Simulation summary

## MgZn4O5 (P3m1)
HSE06 results
κph(300 K) along a from HSE06 Boltzmann transport calculations: 40.85 W m-1 K-1
κ_lat along the b axis at 300 K from the phonon Boltzmann equation in HSE06: 40.85 W m-1 K-1
lattice thermal cond. κ_latt ∥ c (T = 300 K, HSE06, Boltzmann eq.): 21.92 W m-1 K-1
phonon mean free path at which the normalized cumulative κL reaches 0.5 (BTE with HSE06, T = 300 K): 119.7 nm
directionally averaged lattice thermal conductivity κL of the isotopically pure crystal at 300 K from the HSE06 phonon BTE: 37.69 W m-1 K-1
proportion of heat-carrying phonon scattering due to 4-phonon interactions at 300 K (Peierls-Boltzmann equation, HSE06 hybrid functional): 8.3 %